Computed values

Task: estimate the DD-RSH-CAM result for C on Ga's site in zinc-blende GaAs in F-43m (remark: spin-orbit coupling matters here, and is left out; this method missed its lab check).
Answer: (+1/0) donor level above the valence band 1.02 eV, (+1/0) donor level below the conduction band 0.55 eV, (0/−1) acceptor level above the valence band 1.33 eV and (0/−1) acceptor level below the conduction band 0.25 eV
In experiments on GaAs (F-43m), the defect level below the conduction band is 5.937 meV (for C, donor, on Ga site) and the defect level below the conduction band is 0.006 eV (for C, simple donor). In experiments on GaAs (cubic, F-43m), the defect level above the valence band is 26 meV, or 0.026 eV (for C, 298 K, acceptor).

Q: What does r2SCAN give for the (H$_{i}$–Si$_{Zr}$) defect complex in monoclinic zirconium(IV) oxide in P2$_{1}$/c (lowest-energy structure taken separately for each charge) (remark: not checked against measurements)?
A: The (+1/−1) transition level above the valence band is 2.73 eV, the ∂(ε(+1/-1) − E$_{VBM}$)/∂P is 17 meV/GPa and the d(E$_{C}$ − E$_{T}$)/dp, +1/-1 level is -16 meV/GPa.

Task: estimate the DD-RSH-CAM result for the point defect Ni$_{i}$ in B20 ruthenium monosilicide (remark: an unsure finite-size correction; a lower state may be missing; spin-orbit coupling matters here, and is left out; less sure for a partly filled d or f shell; this method missed its lab check).
Answer: (+1/0) donor level above the valence band 0.17 eV and (+1/0) donor level below the conduction band 0.30 eV

Q: What does HSE06 give for the point defect Re$_{In}$ in zincblende indium monoarsenide in F$\bar{4}$3m (remark: spin-orbit coupling matters here, and is left out; less sure for a partly filled d or f shell; a charge may not be stable; this method missed its lab check)?
A: The (+2/+1) double donor level above the valence band is 0.06 eV and the (+2/+1) double donor level below the conduction band is 0.36 eV.

Task: estimate the r2SCAN+rVV10 on r2SCAN geometries result for interstitial Ru in a-SiCN:H with 21 at.% H (ground-state site in each structural model, averaged over models) (remark: not checked against measurements; the glass is a bond-switching model; the guest binds to a flaw of the glass in some cells).
Answer: (+1/0) donor level above the valence band 0.15 eV and (0/−1) acceptor level above the valence band 1.87 eV

Task: estimate the HISS result for the point defect Br$_{O}$ in monoclinic hafnium(IV) oxide (on O bonded to 3 Hf at 2.08 Å on average, magnetization 0 μB per cell at charge +5 and 1 μB per cell at charge +4) (remark: it has rearranged away from the named sites; one charge is never the lowest (negative U); an unsure charge correction; the host itself traps this carrier about as well; this method missed its lab check).
Answer: (+5/+4) transition level above the valence band 0.78 eV and (+5/+4) transition level below the conduction band 5.80 eV

Task: estimate the r2SCAN+rVV10 + spin-orbit coupling result for free-standing 2H-MoTe$_{2}$ monolayer with an Ti interstitial inside the layer (remark: such values missed their lab check).
Answer: (0/−1) acceptor level above the valence band 1.07 eV, (0/−1) acceptor level below the conduction band -0.03 eV, charge-state transition energy E(0/-1) on the absolute vacuum scale -3.88 eV, (−1/−2) double acceptor level above the valence band 1.51 eV, (−1/−2) double acceptor level below the conduction band -0.47 eV and charge-state transition energy E(-1/-2) on the absolute vacuum scale -3.44 eV

Task: estimate the HSE06 result for Zr on Mo's site beside a vacancy of S in free-standing monolayer 2H-MoS2 (remark: such values missed their lab check).
Answer: (−1/−2) double acceptor level above the valence band 1.91 eV, (−1/−2) double acceptor level below the conduction band 0.31 eV and charge-state transition energy E(-1/-2) on the absolute vacuum scale -4.47 eV

Q: What does HSE06 give for the point defect Fe$_{Si}$ in 3C-carborundum in F$\bar{4}$3m (remark: less sure for a partly filled d or f shell; a charge may not be stable; this method missed its lab check)?
A: The (+2/+1) double donor level above the valence band is 0.10 eV and the (+2/+1) double donor level below the conduction band is 2.12 eV.

Task: estimate the r2SCAN with HSE06 band edges result for the point defect As$_{i}$ in zincblende cadmium monosulfide in F$\bar{4}$3m (remark: a lower state may be missing; the guest may have taken a host atom's site).
Answer: (0/−1) acceptor level above the valence band 1.90 eV and (0/−1) acceptor level below the conduction band 0.21 eV

Q: What does r2SCAN+rVV10 with HSE06 band edges give for the point defect Ce$_{W}$ in 2H-tungsten(IV) selenide (remark: less sure for a partly filled d or f shell; not checked against measurements)?
A: The (0/−1) acceptor level above the valence band is 0.28 eV, the (0/−1) acceptor level below the conduction band is 1.22 eV, the (−1/−2) double acceptor level above the valence band is 0.77 eV and the (−1/−2) double acceptor level below the conduction band is 0.73 eV.

Task: estimate the HSE06 result for Cr on Ti's site in tetragonal BaTiO3 in P4mm (remark: the perfect host is probably unstable at 0 K; less sure for a partly filled d or f shell; a charge may not be stable; the host's gap is unsure; this method missed its lab check).
Answer: (+1/0) donor level above the valence band 1.14 eV, (+1/0) donor level below the conduction band 2.23 eV, (0/−1) acceptor level above the valence band 1.17 eV and (0/−1) acceptor level below the conduction band 2.19 eV

Task: estimate the r2SCAN result for Pd on Si's site in beta-Si3N4 in P63/m (net spin 1 μB at charge +1 and 2 μB at charge 0) (remark: the spin is unsure; this method missed its lab check).
Answer: (+1/0) donor level above the valence band 0.07 eV and (+1/0) donor level below the conduction band 4.91 eV

Q: What does r2SCAN with HSE06 band edges give for the point defect Pd$_{i}$ in hexagonal lanthanum sesquioxide (remark: a lower state may be missing; less sure for a partly filled d or f shell; r2SCAN misplaces the host's 4f levels; the host's gap may be too narrow)?
A: The (+2/+1) double donor level above the valence band is 2.15 eV, the (+2/+1) double donor level below the conduction band is 3.14 eV, the (+1/0) donor level above the valence band is 2.67 eV and the (+1/0) donor level below the conduction band is 2.61 eV.

Q: What does r2SCAN with HSE06 band edges give for Zn on Hf's site in HfZrO4 in P21 (an ordered alloy) (remark: the host's gap may be too narrow; the carriers probably lie mostly on the host's atoms)?
A: The (0/−2) transition level above the valence band is 1.25 eV and the (0/−2) transition level below the conduction band is 4.45 eV.

Task: estimate the HSE06 result for the point defect Au$_{Ga}$ in corundum-type gallium sesquioxide (remark: spin-orbit coupling matters here, and is left out; less sure for a partly filled d or f shell; the host's gap may be too narrow).
Answer: (+2/+1) double donor level above the valence band 1.89 eV, (+2/+1) double donor level below the conduction band 2.75 eV, (+1/0) donor level above the valence band 2.33 eV, (+1/0) donor level below the conduction band 2.31 eV, (0/−1) acceptor level above the valence band 3.18 eV and (0/−1) acceptor level below the conduction band 1.46 eV

Task: estimate the HSE06 + a hydrogenic model with r2SCAN's band mass result for Si on Ga's site in zinc-blende GaSb in F-43m (remark: an unsure finite-size correction; spin-orbit coupling matters here, and is left out; not converged with the cell's size; this method missed its lab check).
Answer: (+1/0) donor level above the valence band 0.88 eV and (+1/0) donor level below the conduction band 0.00 eV

Q: What does r2SCAN+rVV10 with HSE06 band edges give for the point defect As$_{Cd}$ in wurtzite cadmium(II) selenide in P6$_{3}$mc (remark: spin-orbit coupling matters here, and is left out; a charge may not be stable)?
A: The (+2/+1) double donor level above the valence band is 0.01 eV and the (+2/+1) double donor level below the conduction band is 1.58 eV.

Task: estimate the r2SCAN+rVV10 with HSE06 band edges result for the point defect Si$_{i}$ in GeAsSe in Pnna (remark: a charge may not be stable; a lower state may be missing; an unsure finite-size correction).
Answer: (+4/+2) transition level above the valence band 0.04 eV and (+4/+2) transition level below the conduction band 2.23 eV

Task: estimate the HSE06 + a hydrogenic model with r2SCAN's band mass result for Cl on Te's site in rhombohedral Bi2Te3 in R-3m (on the 3a site with 6 Bi neighbours at a mean 3.27 Å) (remark: spin-orbit coupling matters here, and is left out; this method missed its lab check).
Answer: (+1/0) donor level above the valence band 0.83 eV and (+1/0) donor level below the conduction band 0.00 eV

Task: estimate the DD-r2SCAN result for the point defect Ni$_{In}$ in bixbyite diindium trioxide (on In bonded to 6 O at 2.18 Å on average, magnetization 1 μB per cell at charge 0 and 2 μB per cell at charge -1).
Answer: (0/−1) acceptor level above the valence band 1.60 eV and (0/−1) acceptor level below the conduction band 1.92 eV

Q: What does r2SCAN+rVV10 + spin-orbit coupling give for Se-substitutional Au in freestanding ML InSe (remark: such values missed their lab check)?
A: The (0/−1) acceptor level above the valence band is 1.92 eV, the (0/−1) acceptor level below the conduction band is 0.13 eV and the charge-state transition energy E(0/-1) on the absolute vacuum scale is -4.32 eV.

Q: What does r2SCAN with HSE06 band edges give for the point defect Mo$_{i}$ in ferroelectric lithium metaniobate (remark: a lower state may be missing; less sure for a partly filled d or f shell; the host's gap is unsure; the guest may have taken a host atom's site)?
A: The (+3/0) transition level above the valence band is 3.97 eV and the (+3/0) transition level below the conduction band is 1.06 eV.

Task: estimate the r2SCAN result for amorphous indium gallium oxide (1:1 In:Ga) with one O replaced by N (3-fold O site, pre-defect distances 1.88/1.90 Å to Ga and 2.18 Å to In) (remark: a learned potential made the glass; not checked against measurements, and a related check on crystals missed; one site in one model; may include the glass's own relaxation).
Answer: (+1/−1) transition level above the valence band 0.94 eV